formula & space group & functional & remark & electron band mass [m₀] \\
\hline
tetragonal Rb$_2$NbO$_3$F & I4mm & DFT-PBEsol & doubtful & 0.42 \\
tetragonal Sr$_3$Sc$_2$Li$_2$O$_5$Se$_2$ & I4/mmm & r2SCAN+D3(BJ) & - & 0.48 \\
monoclinic Pb$_3$ZnS$_3$Te & Pm & DFT (LDA) & - & 0.58 \\
BeInAlTe4 & I-4 & DFT-r2SCAN & - & 0.29 \\
InAl3P2Sb2 & Cmm2 & DFT (LDA) & - & 0.15 \\
tetragonal SrPbN$_2$ & I$\bar{4}$2d & GLLB-SC & - & 0.30 \\
rhombohedral LiYSSe & R3m & TASK & - & 0.48 \\
hexagonal Cs$_6$AgAuO$_2$ & P$\bar{6}$m2 & DFT-r2SCAN & - & 0.60 \\